Simulation summary

A surface Si atom (bonded to O, Si and Ge, and to O of the adsorbate; 1.3 Å below the adsorbate-free surface's top heavy atom) beside reacted N2O (split into N2 (with no bond to the surface) and O (on Si)) on (OH + H)/Si0.5Ge0.5(100) (Si–OH and Ge–H on each dimer, alternate sides of the row) (adsorbate coverage of 0.82 per nm²) was studied in PBEsol ΔSCF on r2SCAN+rVV10 geometries (remark: one random arrangement of the alloy; other products may be lower), where its binding energy E_b of the silicon 2p3/2 level with respect to the vacuum level of the surface without adsorbates (calibrated to one measured line) equals 105.23 eV and its XPS chemical shift of Si 2p3/2 from the substrate component equals 1.46 eV.
Within PBEsol ΔSCF on r2SCAN+rVV10 geometries, a Si atom (in Cl2HSi; bonded to H and 2 Cl, and to O of the surface) of reacted SiHCl3 (split into Cl2HSi (on O) and Cl (on In)) on clean bixbyite In2O3(111) surface (adsorbate coverage of 0.56 per nm²) (remark: its lab check passed, but had no case like this; other products may be lower) is found to have a binding energy E_b of the silicon 2p3/2 level with respect to the vacuum level of the surface without adsorbates (calibrated to one measured line) of 108.06 eV.